Computed values

Calculations on C54 RuAl<sub>2</sub> (001) on hexagonal MoS<sub>2</sub> (0001) with r²SCAN+rVV10 with HSE06 band edges yield a barrier height for holes going from RuAl<sub>2</sub> to MoS<sub>2</sub> of 1.05 eV and a barrier height for electrons going from MoS<sub>2</sub> to RuAl<sub>2</sub> of 0.198 eV. Calculations on Ni2Si on GaSb(110) with r²SCAN with HSE06 band edges (remark: this method failed a lab check: a barrier's change between two contacts on one III–V crystal; this method failed a lab check: a barrier's change between two nitrides or other such compounds on Si or Ge) yield an electron barrier height of 0.287 eV and a hole barrier height of 0.250 eV. With r²SCAN+rVV10 with HSE06 band edges, we obtain for the tetragonal CuAl<sub>2</sub> (101)/orthorhombic ZnCl<sub>2</sub> (100) contact (remark: this method failed a lab check: a barrier's change between two metals on one substrate) an electron barrier height of 2.02 eV and a hole barrier height of 3.55 eV. Calculations on CuUAs<sub>2</sub> (P4/nmm, no. 129) with r²SCAN yield a mass of Mg taken up in step 1 relative to initial sample mass of 8.1 %. Calculations on the face-centered cubic Al (111)/cubic Th<sub>3</sub>P<sub>4</sub> (110) contact, coincidence cell 3 with r²SCAN+rVV10 with HSE06 band edges (remark: this method failed a lab check: a barrier's change between two metals on one substrate) yield an electron barrier height of -0.261 eV and a hole barrier height of 0.807 eV. Calculations on tetragonal CsAuCl<sub>3</sub> (100) on cubic LiCl (100) with r²SCAN+rVV10 with HSE06 band edges yield a barrier height for holes going from CsAuCl<sub>3</sub> to LiCl of 1.39 eV and a barrier height for electrons going from LiCl to CsAuCl<sub>3</sub> of -5.67 eV. Calculations on P4/nmm LaOBr(001) on Pbca PdSe2(001) with r²SCAN+rVV10 with HSE06 band edges yield a barrier height for holes going from LaOBr to PdSe<sub>2</sub> of -2.52 eV. With a dielectric-dependent hybrid+SOC, we obtain for the β-In<sub>0.25</sub>Al<sub>0.75</sub>GaO<sub>3</sub>/β-Ga<sub>2</sub>O<sub>3</sub> interface grown on β-Ga<sub>2</sub>O<sub>3</sub>(010) a barrier height for electrons going from β-In0.25Al0.75GaO3 to β-Ga2O3 of -0.518 eV, a calculated band gap E<sub>g</sub> of β-In0.25Al0.75GaO3 of 5.54 eV and a calculated band gap E<sub>g</sub> of β-Ga<sub>2</sub>O<sub>3</sub> of 5.04 eV. Calculations on hexagonal CdS (11-20) on cubic BaF<sub>2</sub> (111) with r²SCAN+rVV10 with HSE06 band edges yield a barrier height for holes going from CdS to BaF<sub>2</sub> of 3.06 eV and a barrier height for electrons going from BaF<sub>2</sub> to CdS of -3.58 eV. Calculations on the Al<sub>0.375</sub>In<sub>0.625</sub>P/AlAs interface grown on GaAs(001) with HSE06+SOC yield a barrier height for electrons going from Al0.375In0.625P to AlAs of -0.120 eV, a barrier height for holes going from Al0.375In0.625P to AlAs of -0.0942 eV, a calculated band gap E<sub>g</sub> of Al0.375In0.625P of 2.19 eV and a calculated band gap E<sub>g</sub> of AlAs of 1.97 eV. Calculations on a rhombohedral LaAlO<sub>3</sub> (11-20)/orthorhombic Na<sub>2</sub>S<sub>5</sub> (011) stack with r²SCAN+rVV10 yield a work of separation of 0.350 J/m^2, a minimum interfacial distance of 2.29 Å and an interface dipole potential of 0.417 eV. With r²SCAN+rVV10, we obtain for a cubic Laves phase YRh<sub>2</sub> (111)/hexagonal BN (0001) stack (remark: this method failed a lab check: work of separation) a work of separation of 0.970 J/m^2. With r²SCAN+rVV10, we obtain for P213 RuSi(100) on F-43m BeS(100), fit 2 a work of separation of 1.91 J/m^2, a minimum interfacial distance of 2.25 Å and an interface dipole potential of 0.600 eV. Calculations on a cubic LaMg (100)/tetragonal Sr<sub>2</sub>TiO<sub>4</sub> (001) stack with r²SCAN+rVV10 (remark: this method failed a lab check: work of separation) yield a work of separation of 1.79 J/m^2. With r²SCAN+rVV10, we obtain for a cubic InAs (100)/cubic Si (100) stack a minimum interfacial distance of 2.33 Å and an interface dipole potential of 0.646 eV. Calculations on CdBr2 on BiITe with HSE06 with r²SCAN's spin-orbit shift yield a calculated band gap E<sub>g</sub> of BiITe of 1.17 eV and a calculated band gap E<sub>g</sub> of CdBr<sub>2</sub> of 4.38 eV. Calculations on a face-centered cubic Pb (100)/cubic CaO (100) stack with r²SCAN+rVV10 (remark: this method failed a lab check: work of separation) yield a work of separation of 0.624 J/m^2. Calculations on WS2 on Mo0.5W0.5Se2 with r²SCAN+rVV10 yield an interlayer binding energy of 17.6 meV Å⁻², an interlayer distance of 3.49 Å and an interface dipole energy of 0.0193 eV. With r²SCAN+rVV10 with HSE06 band edges, we obtain for monolayer ZrNCl on TaN(110) (remark: the sheet didn't stay whole; this method failed a lab check: a barrier's change between two contacts, against spectra) an electron barrier height of -0.251 eV and a hole barrier height of 3.13 eV. With r²SCAN+rVV10, we obtain for a cubic LaSe (100)/orthorhombic PtSi (100) stack a work of separation of 2.15 J/m^2, a minimum interfacial distance of 2.81 Å and a work function of LaSe minus that of PtSi of -2.88 eV. With r²SCAN+rVV10, we obtain for a face-centered cubic Al (110)/triclinic Te<sub>3</sub>SeO<sub>8</sub> (001) stack (remark: this method failed a lab check: work of separation) a work of separation of 0.671 J/m^2. Calculations on Ru (0001) deposited on Sr-terminated SrSnO<sub>3</sub> (010) with r²SCAN+rVV10 yield an interfacial distance of 2.42 Å. With r²SCAN+rVV10, we obtain for monolayer WSe2 on In(101) an unrelaxed separation energy per unit area of 0.396 J/m^2, an interlayer distance of 3.36 Å, a contact work function of 3.92 eV and a vacuum level shift on adding the 2D layer of 0.0659 eV. With r²SCAN+rVV10 with HSE06 band edges, we obtain for tetragonal CdZnTe<sub>2</sub> (112) [zincblende (110)] on orthorhombic KAuO<sub>2</sub> (010) a barrier height for holes going from CdZnTe<sub>2</sub> to KAuO<sub>2</sub> of -0.393 eV and a barrier height for electrons going from KAuO<sub>2</sub> to CdZnTe<sub>2</sub> of -1.76 eV.